crystal	system	functional	remark	minimum Cl-Si distance from the solute [angstrom]	minimum Cl-C distance from the solute [angstrom]	Bader charge on the Cl solute atom [e]	m_Hirshfeld of the Cl solute [Bohr magnetons]	Voronoi volume of the Cl solute [Å3]
Cl substituting for Mo at the coincidence interface of tetragonal MoSi2(110) with Si-terminated 3C-SiC(111)	most stable site, one solute atom per 0.71 nm², matched at 4:9 surface cells, rotated by 0.1°, SiC strained by -2% and -2.3%	DFT (r2SCAN)	an idealized interface, with no sites tried inside the SiC	2.19	2.84	-0.95	0.00	16.3